Simulation summary

At the HSE06 level, Hf substituting for In near the a-HfO₂/a-In₂O₃ interface (3.0 Å into the amorphous In2O3 from interface 1) (remark: one site in one model; shallow levels aren't counted; includes a wider rearrangement of the stack) shows a stable charge with the Fermi level at the VBM of amorphous In2O3 of 3 e and a stable charge with the Fermi level at the CBM of amorphous In2O3 of 1 e.